First-principles data

Q: What does rev-vdW-DF2//PBE0-D3(BJ) give for the gas-phase reaction Si(CH3)3(N(CH3)2) → SiH(CH3)3 + CH3NCH2 (remark: not checked against measurements)?
A: The reaction enthalpy ΔrH at T = 298 K is 136.6 kJ mol⁻¹.

Task: estimate the r2SCAN-D4//PBE0-D3(BJ) result for the gas-phase reaction SiH(NMe2)3 + HF → SiF(NMe2)3 + H2.
Answer: reaction enthalpy ΔHr at T = 298 K -161.3 kJ mol⁻¹

Task: estimate the ωB97M-V//ωB97X-D3(BJ) result for the gas-phase oxidative-addition pathway from Rh(CH2CHCH2)(CO) + CH3CH2I to Rh(CH2CHCH2)(C2H5)I(CO) (remark: this method missed its lab check on transition metals' reaction enthalpies).
Answer: enthalpy change of the reaction at 298 K -134.4 kJ mol⁻¹, Gibbs free energy of reaction at 100 °C and 1 bar -65.7 kJ mol⁻¹, Gibbs free energy of reaction at 200 °C and 1 bar -46.9 kJ mol⁻¹, Gibbs free energy of reaction at 300 °C and 1 bar -28.3 kJ mol⁻¹ and Gibbs free energy of reaction at 400 °C and 1 bar -9.8 kJ mol⁻¹

Q: What does CCSD(T)//ωB97X-D3(BJ) give for the gas-phase protolysis Si(CH3)3(N(CH3)2) + CH3OH → Si(CH3)2(N(CH3)2)(OCH3) + CH4?
A: The enthalpy change of the reaction at 298 K is -121.2 kJ mol⁻¹.

Task: estimate the PBE0-D3(BJ) result for the gas-phase reaction B(NEt2)3 → B(NHEt)(NEt2)2 + C2H4 (remark: not checked against measurements).
Answer: reaction enthalpy ΔHr at T = 298 K 84.5 kJ mol⁻¹ and entropy of reaction at 298 K and 1 bar 185 J/(mol K)

Q: What does PW6B95-D3(BJ)//ωB97X-D3(BJ) give for the homogeneous gas reaction MoO2I2 + SiCl3 → MoO2I + SiCl3I (abstraction route) (remark: the same calculation in ωB97M-V missed its lab check on transition metals' reaction enthalpies)?
A: The enthalpy change of the reaction at 298 K is -17.4 kJ mol⁻¹.

Q: What does ωB97M(2)//PBE0-D3(BJ) give for the gas-phase reaction In(acac)3 + NH3 → In(NH2)(acac)2 + Hacac (acac: acetylacetonato) (remark: not checked against measurements)?
A: The reaction enthalpy ΔHr at T = 298 K is 107.8 kJ mol⁻¹.

Q: What does ωB97M(2)//PBE0-D3(BJ) give for the gas-phase reaction HfCp(OiPr)3 → HfCpH(OiPr)2 + Me2CO (remark: not checked against measurements)?
A: The reaction enthalpy ΔHr at T = 298 K is 201.6 kJ mol⁻¹.

Q: What does CCSD(T)//ωB97X-D3(BJ) give for the gas-phase oxidative-addition pathway from CuI + SiH2Cl2 to Cu(SiH2Cl)ClI (remark: the same calculation in ωB97M-V missed its lab check on transition metals' reaction enthalpies; a species has a lower, rearranged form; a species is a high-lying triplet, not what would really form)?
A: The enthalpy change of the reaction at 298 K is 199.8 kJ mol⁻¹.

Task: estimate the PBE0-D3(BJ) result for the gas-phase reaction Cu(NMe2) → CuH + MeN=CH2 (remark: not checked against measurements).
Answer: reaction enthalpy ΔHr at T = 298 K 71.7 kJ mol⁻¹ and entropy of reaction at 298 K and 1 bar 142 J/(mol K)

Task: estimate the r2SCAN+rVV10//PBE0-D3(BJ) result for the gas-phase reaction CF2O → CFO + F.
Answer: reaction enthalpy ΔrH at T = 298 K 505.2 kJ mol⁻¹

Task: estimate the CCSD(T)//PBE0-D3(BJ) result for the gas-phase reaction ZrH4 + H2S → ZrH3(SH) + H2 (remark: not checked against measurements).
Answer: reaction enthalpy ΔHr at T = 298 K -146.4 kJ mol⁻¹

Q: What does ωB97M-V//PBE0-D3(BJ) give for the gas-phase reaction SiBr2Cl2 → SiBrCl2 + Br?
A: The reaction enthalpy ΔrH at T = 298 K is 373.1 kJ mol⁻¹.

Q: What does r2SCAN-D4//ωB97X-D3(BJ) give for the gas-phase protolysis IrCp(CO)2 + HI → IrI(CO)2 + CpH (remark: the same calculation in ωB97M-V missed its lab check on transition metals' reaction enthalpies)?
A: The enthalpy change of the reaction at 298 K is 65.6 kJ mol⁻¹.

Q: What does rev-vdW-DF2//PBE0-D3(BJ) give for the gas-phase reaction Si(CH3)3(OC(CF3)(CHC(CF3)(O))) → Si(CH3)3(OH) + CF3CCC(CF3)O (remark: not checked against measurements)?
A: The reaction enthalpy ΔrH at T = 298 K is 190.2 kJ mol⁻¹.

Q: What does ωB97M-V//ωB97X-D3(BJ) give for the gas-phase reaction in which the acetylacetonate complex Rh(acac)(CO) oxidatively adds SiH2Cl2 to afford RhH(SiHCl2)(acac)(CO) (acac: acetylacetonate) (remark: this method missed its lab check on transition metals' reaction enthalpies)?
A: The enthalpy change of the reaction at 298 K is -177.5 kJ mol⁻¹, the Gibbs free energy of reaction at 100 °C and 1 bar is -111.2 kJ mol⁻¹, the Gibbs free energy of reaction at 200 °C and 1 bar is -92.6 kJ mol⁻¹, the Gibbs free energy of reaction at 300 °C and 1 bar is -74.1 kJ mol⁻¹ and the Gibbs free energy of reaction at 400 °C and 1 bar is -55.7 kJ mol⁻¹.

Task: estimate the rev-vdW-DF2//PBE0-D3(BJ) result for the gas-phase reaction BHBr2 → BBr + HBr (remark: not checked against measurements).
Answer: reaction enthalpy ΔrH at T = 298 K 342.2 kJ mol⁻¹

Task: estimate the RPBE//PBE0-D3(BJ) result for the gas-phase reaction CHCCHCCF2 → CHCCHCCF + F (remark: not checked against measurements).
Answer: reaction enthalpy ΔrH at T = 298 K 438.4 kJ mol⁻¹

Task: estimate the CCSD(T)//PBE0-D3(BJ) result for the gas-phase reaction Be(NEtMe)2 → BeH(NEtMe) + MeN=CHMe (remark: not checked against measurements).
Answer: reaction enthalpy ΔHr at T = 298 K 171.1 kJ mol⁻¹

Q: What does CCSD(T)//PBE0-D3(BJ) give for the gas-phase reaction GeH3(OEt) → GeH4 + MeCHO (remark: not checked against measurements)?
A: The reaction enthalpy ΔHr at T = 298 K is 80.5 kJ mol⁻¹.

Task: estimate the PBE0-D3(BJ) result for the gas-phase reaction Al(N(CH3)2)(CH3)2 → Al(CH3N)(CH3)2 + CH3 (remark: not checked against measurements).
Answer: reaction enthalpy ΔrH at T = 298 K 354.1 kJ mol⁻¹ and entropy of reaction at 298 K and 1 bar 187 J/(mol K)

Q: What does optB88-vdW//PBE0-D3(BJ) give for the gas-phase reaction CH3CHNH → CH3CHN + H?
A: The reaction enthalpy ΔrH at T = 298 K is 368.7 kJ mol⁻¹.

Q: What does PBE0-D3(BJ) give for the gas-phase reaction Si(OH)(OtBu)3 + HF → SiF(OH)(OtBu)2 + tBuOH (remark: not checked against measurements)?
A: The reaction enthalpy ΔHr at T = 298 K is -33.9 kJ mol⁻¹ and the entropy of reaction at 298 K and 1 bar is 55 J/(mol K).

Task: estimate the r2SCAN-D4//ωB97X-D3(BJ) result for the gas-phase oxidative addition IrCl(CO)3 + H2O → IrH(OH)Cl(CO)3 (remark: the same calculation in ωB97M-V missed its lab check on transition metals' reaction enthalpies).
Answer: enthalpy change of the reaction at 298 K 44.1 kJ mol⁻¹